Computed values

r2SCAN+rVV10 gives cubic Cs2PuBr6 (Fm-3m) an electron effective mass for density of states calculations of 8.6 m_0, an effective density of states at the conduction band edge at 300 K of 6.3e+20 cm^-3, an E(next same-spin CB) − E(lowest CB) of 0.00 eV, a hole DOS effective mass of 23 m_0, an effective density of states at the valence band edge at 300 K of 2.7e+21 cm^-3 and a valence-band separation E_v1 − E_v2 within the VBM spin channel of 0.09 eV.
r2SCAN+rVV10 gives triclinic C18H16N14O2Zn (P-1) an average electron effective mass of 2.70 m_0.